Crystal  Case  Theory  Remark  Result
CHF3 adsorbed on hydroxylated m-HfO2(-111), 2.3 terminal + 2.3 bridging OH nm⁻²  coverage 0.76 per nm², intact  r2SCAN+rVV10  -  surface distortion energy 0.04 eV; deformation energy of the adsorbate 0.05 eV; adsorbate-surface interaction energy relative to the deformed fragments -0.77 eV; ΔEc,nl on adsorption (nonlocal dispersion term) -0.23 eV; change in zero-point energy upon adsorption 0.03 eV; highest harmonic wavenumber of the adsorbate 3140 cm-1
EtSH adsorbed on a free monolayer of WSe2  coverage 0.66 per nm², intact  r2SCAN+rVV10  -  surface distortion energy 0.00 eV; deformation energy of the adsorbate 0.00 eV; adsorbate-surface interaction energy relative to the deformed fragments -0.33 eV; ΔEc,nl on adsorption (nonlocal dispersion term) -0.23 eV
Hf(OEt)4 adsorbed on Si(100)-(2×1), with one Cl on each dimer atom  coverage 0.42 per nm², intact  r2SCAN+rVV10  at best metastable, as a reacted form is lower in r2SCAN+rVV10  surface distortion energy 0.01 eV; deformation energy of the adsorbate 0.04 eV; adsorbate-surface interaction energy relative to the deformed fragments -0.72 eV; ΔEc,nl on adsorption (nonlocal dispersion term) -0.51 eV
CF3COOH/monoclinic WO3(001) adsorption system, bare surface  coverage 0.92 per nm², intact  r2SCAN+rVV10  -  surface distortion energy 0.28 eV; deformation energy of the adsorbate 0.12 eV; adsorbate-surface interaction energy relative to the deformed fragments -1.70 eV; ΔEc,nl on adsorption (nonlocal dispersion term) -0.35 eV
(dimethylamino)silane on clean Mo(110)  coverage 0.89 per nm², intact  r2SCAN+rVV10  at best metastable, as a reacted form is lower in r2SCAN+rVV10  surface distortion energy 0.19 eV; deformation energy of the adsorbate 2.15 eV; adsorbate-surface interaction energy relative to the deformed fragments -5.68 eV; ΔEc,nl on adsorption (nonlocal dispersion term) -0.56 eV
adsorbed (CH3)3In on a bare GaAs(110) surface  coverage 0.74 per nm², intact  r2SCAN+rVV10  partly dissociated, with a bond stretched by over 18%; at best metastable, as a reacted form is lower in r2SCAN+rVV10  surface distortion energy 0.68 eV; deformation energy of the adsorbate 2.48 eV; adsorbate-surface interaction energy relative to the deformed fragments -4.68 eV; ΔEc,nl on adsorption (nonlocal dispersion term) -0.39 eV
TaCl5 adsorbed on the (0001) face of β-Si3N4 carrying 6.0 × 10¹⁴ cm⁻² NH2 and 6.0 × 10¹⁴ cm⁻² NH  coverage 0.67 per nm², intact  r2SCAN+rVV10  a bond of the surface opens  surface distortion energy 3.04 eV; deformation energy of the adsorbate 1.58 eV; adsorbate-surface interaction energy relative to the deformed fragments -6.29 eV; ΔEc,nl on adsorption (nonlocal dispersion term) -0.51 eV; change in zero-point energy upon adsorption 0.01 eV; highest harmonic wavenumber of the adsorbate 360 cm-1
Mo(C6H6)2 on clean RuO2(110)  coverage 0.85 per nm², intact  r2SCAN+rVV10  partly dissociated, with a bond stretched by over 18%; the slab's magnetism is unchecked; the slab's magnetism is probably much exaggerated; at best metastable, as a reacted form is lower in r2SCAN+rVV10  surface distortion energy 1.06 eV; deformation energy of the adsorbate 5.96 eV; adsorbate-surface interaction energy relative to the deformed fragments -9.02 eV; ΔEc,nl on adsorption (nonlocal dispersion term) -0.95 eV
NH3 adsorbed on bare zinc-blende ZnS(110)  coverage 0.82 per nm², intact  r2SCAN+rVV10  -  surface distortion energy 0.25 eV; deformation energy of the adsorbate 0.00 eV; adsorbate-surface interaction energy relative to the deformed fragments -1.55 eV; ΔEc,nl on adsorption (nonlocal dispersion term) -0.13 eV; change in zero-point energy upon adsorption 0.12 eV; highest harmonic wavenumber of the adsorbate 3558 cm-1
B2H6/wurtzite ZnO(10-10) adsorption system, fluorinated surface with 11.9 fluorine atoms/nm²  coverage 0.75 per nm², intact  r2SCAN+rVV10  the surface is metastable, as it has a lower form; at best metastable, as a reacted form is lower in r2SCAN+rVV10  surface distortion energy 0.10 eV; deformation energy of the adsorbate 0.02 eV; adsorbate-surface interaction energy relative to the deformed fragments -0.52 eV; ΔEc,nl on adsorption (nonlocal dispersion term) -0.20 eV
TiBr4 adsorbed on the α-quartz SiO2 (0001) surface (9.7 geminal silanols nm⁻²)  coverage 0.70 per nm², intact  r2SCAN+rVV10  -  surface distortion energy 0.22 eV; deformation energy of the adsorbate 0.42 eV; adsorbate-surface interaction energy relative to the deformed fragments -1.31 eV; ΔEc,nl on adsorption (nonlocal dispersion term) -0.43 eV; change in zero-point energy upon adsorption 0.01 eV; highest harmonic wavenumber of the adsorbate 370 cm-1
tBuNH2 adsorbed on a free monolayer of MoS2  coverage 0.72 per nm², intact  r2SCAN+rVV10  -  surface distortion energy 0.00 eV; deformation energy of the adsorbate 0.00 eV; adsorbate-surface interaction energy relative to the deformed fragments -0.38 eV; ΔEc,nl on adsorption (nonlocal dispersion term) -0.27 eV